| Compound | Symmetry | Functional | Remark | Result |
|---|---|---|---|---|
| In2SiSeS2 | P-1, no. 2 | r²SCAN+rVV10 | - | ∂Eg/∂p -197 meV/GPa; calculated volumetric deformation potential of the energy gap 3.85 eV; calculated rate of change of the minimum vertical gap with the natural logarithm of volume 3.67 eV; bulk modulus under hydrostatic loading 19.5 GPa |
| Cu2ZnSiSe3S | Cm, no. 8 | r2SCAN | - | ∂Eg/∂p 59.2 meV/GPa; calculated volumetric deformation potential of the energy gap -4.47 eV; calculated rate of change of the minimum vertical gap with the natural logarithm of volume -4.47 eV; bulk modulus under hydrostatic loading 75.6 GPa |
| KYbP2O7 | P2_1/c, no. 14 | r2SCAN | - | ∂Eg/∂p 9.4 meV/GPa; calculated volumetric deformation potential of the energy gap -0.34 eV; calculated rate of change of the minimum vertical gap with the natural logarithm of volume -0.38 eV; volume scaling exponent of the magnetic moment 0.00; bulk modulus under hydrostatic loading 35.6 GPa |
| La5AlSi2O13 | Pm, no. 6 | r2SCAN | - | ∂Eg/∂p 30.7 meV/GPa; calculated volumetric deformation potential of the energy gap -3.92 eV; calculated rate of change of the minimum vertical gap with the natural logarithm of volume -3.92 eV; bulk modulus under hydrostatic loading 128 GPa |
| ZrSe2Cl12 | Fdd2, no. 43 | r²SCAN+rVV10 | - | ∂Eg/∂p 19.6 meV/GPa; calculated volumetric deformation potential of the energy gap -0.26 eV; calculated rate of change of the minimum vertical gap with the natural logarithm of volume -0.24 eV; bulk modulus under hydrostatic loading 13.4 GPa |
| Sr4SiAs4 | P4_2/nmc, no. 137 | r²SCAN+rVV10 | - | ∂Eg/∂p -27.6 meV/GPa; calculated volumetric deformation potential of the energy gap 1.32 eV; calculated rate of change of the minimum vertical gap with the natural logarithm of volume 1.32 eV; bulk modulus under hydrostatic loading 47.9 GPa |
| Ag2InGaTe2Se2 | C2, no. 5 | r²SCAN+rVV10 | - | ∂Eg/∂p 44.2 meV/GPa; calculated volumetric deformation potential of the energy gap -2.22 eV; calculated rate of change of the minimum vertical gap with the natural logarithm of volume -2.22 eV; bulk modulus under hydrostatic loading 50.3 GPa |
| LaSi3N5 | P2_12_12_1, no. 19 | r2SCAN | - | ∂Eg/∂p 16.6 meV/GPa; calculated volumetric deformation potential of the energy gap -2.89 eV; bulk modulus under hydrostatic loading 174 GPa |
| ordered Cs0.4Li0.6Br | C2/m, no. 12 | r²SCAN+rVV10 | - | ∂Eg/∂p 150 meV/GPa; calculated volumetric deformation potential of the energy gap -2.71 eV; calculated rate of change of the minimum vertical gap with the natural logarithm of volume -2.71 eV; bulk modulus under hydrostatic loading 18.1 GPa |
| Na2WO2F4 | Pbcn | r2SCAN | - | ∂Eg/∂p 11.7 meV/GPa; calculated volumetric deformation potential of the energy gap -0.48 eV; calculated rate of change of the minimum vertical gap with the natural logarithm of volume -0.65 eV; bulk modulus under hydrostatic loading 40.7 GPa |
| MgInRhO4 | P4_122, no. 91 | r2SCAN | - | ∂Eg/∂p 16.2 meV/GPa; calculated volumetric deformation potential of the energy gap -2.86 eV; calculated rate of change of the minimum vertical gap with the natural logarithm of volume -2.53 eV; bulk modulus under hydrostatic loading 177 GPa |
| CaLaCrTiO6 | Pc, no. 7 | r²SCAN+U | - | ∂Eg/∂p -11.0 meV/GPa; calculated volumetric deformation potential of the energy gap 2.09 eV; calculated rate of change of the minimum vertical gap with the natural logarithm of volume 0.46 eV; volume scaling exponent of the magnetic moment 0.21; bulk modulus under hydrostatic loading 190 GPa |
| Sr3BiP | Pm-3m | r²SCAN+rVV10 | - | ∂Eg/∂p 63.9 meV/GPa; calculated volumetric deformation potential of the energy gap -2.17 eV; calculated rate of change of the minimum vertical gap with the natural logarithm of volume -2.17 eV; bulk modulus under hydrostatic loading 34.0 GPa |
| monoclinic rubidium dihydrogen orthophosphate | P2_1/c, no. 14 | r2SCAN | - | ∂Eg/∂p 150 meV/GPa; calculated volumetric deformation potential of the energy gap -3.70 eV; calculated rate of change of the minimum vertical gap with the natural logarithm of volume -3.70 eV; bulk modulus under hydrostatic loading 24.6 GPa |
| SrCo(SeO4)2 | R-3 | r²SCAN+U | - | ∂Eg/∂p 4.6 meV/GPa; calculated volumetric deformation potential of the energy gap -0.27 eV; calculated rate of change of the minimum vertical gap with the natural logarithm of volume 0.26 eV; volume scaling exponent of the magnetic moment -0.01; bulk modulus under hydrostatic loading 58.3 GPa |
| NaSmTiO4 | P4/nmm, no. 129 | r2SCAN | 4f levels left out | ∂Eg/∂p 21.6 meV/GPa; calculated volumetric deformation potential of the energy gap -2.72 eV; calculated rate of change of the minimum vertical gap with the natural logarithm of volume -3.64 eV; bulk modulus under hydrostatic loading 126 GPa |